{"compound": "Zr4SiC2P", "space_group": "P-6m2", "system": "(11-20) surface, 5.0 Å film", "method": "r²SCAN", "density of states within about 0.2 eV of the Fermi energy [states/eV per atom]": 0.409}
{"compound": "Mg2Pd3Sn2", "space_group": "R3m", "system": "(11-20) surface, 4.5 Å film", "method": "optPBE-vdW", "density of states within about 0.2 eV of the Fermi energy [states/eV per atom]": 0.515}